First-principles data

HSE06@PBE run on hexagonal GeO2, (0001) surface, 19.0 Å slab finished: calculated energy band gap = 5.3 eV; vs expt.: bulk GeO2 (hexagonal, quartz type, P3121): band gap 6.6 eV
DFT-PBE run on zinc-blende Si0.5Ge0.5 finished: calculated energy band gap = 0.6 eV; vs expt.: Si0.5Ge0.5 (alloy, amorphous): optical gap 1.45 eV (film, hydrogenated a-Si,Ge:H, about 50 at.% Ge, glow discharge, Tauc plot)
PBE0 run on barium lead titanium oxide Ba3PbTi4O12 [I4mm, #107] finished: calculated energy band gap = 4.2 eV
PW91 run on HfTiSi4 [Amm2], (010) surface, 5.4 Å film finished: calculated energy band gap = 0.0 eV
HSE06@PBE run on 2H-WTe2 [P63/mmc] (remark: doubtful: the step to a band edge, which was taken from another method's bands, may not hold here) finished: calculated energy band gap = 1.2 eV; vs expt.: WTe2 (1T'): band gap 0.06 eV (monolayer, film, epitaxial, approximate, spin-orbit gap, STS and ARPES)
DFT-r2SCAN run on Al4GeO8 [C2/m, #12], (001) surface, 7.6 Å slab finished: calculated energy band gap = 2.5 eV
WC run on tin fluoride SnF2 [Fm-3m, #225] finished: calculated energy band gap = 3.2 eV
HSE06@PBE run on LiNbS3 [R3c], (11-20) surface, 12.6 Å film finished: calculated energy band gap = 1.9 eV